Calculated properties

formula  symmetry  system  theory  remark  result
Pt3PdNi4  I4/mmm  -  PBEsol+DMFT  -  largest lasting moment of a d shell in the paramagnet 0.373 μB; largest instantaneous moment of a d shell 1.066 μB; mass enhancement of the quasiparticles 1.796
FeLaGe3  I4mm  biaxial ε∥ = -2.25%, (001) plane  PBEsol+DMFT  -  largest lasting moment of a d shell in the paramagnet 0.210 μB; largest instantaneous moment of a d shell 1.701 μB; mass enhancement of the quasiparticles 1.246
NiLaGe2  R-3m  -  PBEsol+DMFT  -  largest lasting moment of a d shell in the paramagnet 0.004 μB; largest instantaneous moment of a d shell 0.978 μB; mass enhancement of the quasiparticles 1.074
Mo2TaZr  Fm-3m  lattice fixed to that of ZrTaNb2  PBEsol+DMFT  -  largest lasting moment of a d shell in the paramagnet 0.217 μB; largest instantaneous moment of a d shell 1.797 μB; mass enhancement of the quasiparticles 1.119
Pt5Mn  Cmmm  -  PBEsol+DMFT  -  largest lasting moment of a d shell in the paramagnet 3.981 μB; largest instantaneous moment of a d shell 4.082 μB
CuRhZrSc  F-43m  biaxial ε∥ = +0.75%, (001) plane  PBEsol+DMFT  -  largest lasting moment of a d shell in the paramagnet 0.056 μB; largest instantaneous moment of a d shell 1.219 μB; mass enhancement of the quasiparticles 1.020
NbWC2  Amm2  lattice fixed to that of WMoC2  PBEsol+DMFT  -  largest lasting moment of a d shell in the paramagnet 0.107 μB; largest instantaneous moment of a d shell 1.656 μB; mass enhancement of the quasiparticles 1.051
zinc orthotitanate  Pbam  lattice fixed to that of Zn2HfO4  PBEsol+DMFT  -  largest lasting moment of a d shell in the paramagnet 0.013 μB; largest instantaneous moment of a d shell 1.142 μB
AlFeGe  P4/nmm  -  PBEsol+DMFT  -  largest lasting moment of a d shell in the paramagnet 0.251 μB; largest instantaneous moment of a d shell 1.658 μB; mass enhancement of the quasiparticles 1.335
Zn2NiCo  P4/mmm  -  PBEsol+DMFT  -  largest lasting moment of a d shell in the paramagnet 0.797 μB; largest instantaneous moment of a d shell 1.492 μB; mass enhancement of the quasiparticles 2.408
CrTe2  P63/mmc  -  PBEsol+DMFT  not the ground state  largest lasting moment of a d shell in the paramagnet 0.548 μB; largest instantaneous moment of a d shell 2.250 μB
SnV2  I4/mmm  biaxial ε∥ = -2%, (100) plane  PBEsol+DMFT  -  largest lasting moment of a d shell in the paramagnet 0.192 μB; largest instantaneous moment of a d shell 1.922 μB; mass enhancement of the quasiparticles 1.335
TiPtTe3S  P3m1  lattice fixed to that of PtPdTe3S  PBEsol+DMFT  -  largest lasting moment of a d shell in the paramagnet 0.441 μB; largest instantaneous moment of a d shell 1.515 μB; mass enhancement of the quasiparticles 1.376
MoWTaAg  Pm  -  PBEsol+DMFT  -  largest lasting moment of a d shell in the paramagnet 0.093 μB; largest instantaneous moment of a d shell 1.758 μB; mass enhancement of the quasiparticles 1.046
NiVNaAs2  I-4m2  -  PBEsol+DMFT  -  largest lasting moment of a d shell in the paramagnet 0.331 μB; largest instantaneous moment of a d shell 1.925 μB; mass enhancement of the quasiparticles 1.368
V4MoSc  F-43m  -  PBEsol+DMFT  -  largest lasting moment of a d shell in the paramagnet 0.361 μB; largest instantaneous moment of a d shell 1.931 μB; mass enhancement of the quasiparticles 1.252